Simulation summary

* orthorhombic ZrTiW2Si8 (C222), neutral tungsten vacancy defect, 24 atoms per supercell, pure elements as reference: PET-OMAD-S (machine-learned potential) formation energy 2.81 eV
* FeNi9Zn2 (P4/mmm), neutral Ni vacancy (site 1 of 4), 48-atom cell, from the pure elements: DFT (PBEsol) formation energy 1.90 eV